First-principles data

r2SCAN gives an In atom (bonded to 5 O; 3.16 Å from the defect) at an O vacancy holding two H (charge +2; as one H on metal and a hydroxyl; the missing O was bonded to 3 In and 1 Ga; nearest metals Ga at 1.9 Å, In at 2.3 Å, In at 2.4 Å, In at 2.6 Å and In at 3.5 Å) in amorphous InGaZnO4 with a low mass density of 5.53 g cm⁻³ (remark: not checked against measurements; a learned potential made the glass; includes a lasting rearrangement of the glass; without the cell's charged background, about 0.2 eV higher per unit of positive charge; with the core hole its sign may differ) an initial-state In 1s core-level shift (CLS) from the mean In binding energy in the defect-free film of 0.09 eV and an initial-state ΔBE(In 1s) vs. the same atom without the defect of 0.15 eV.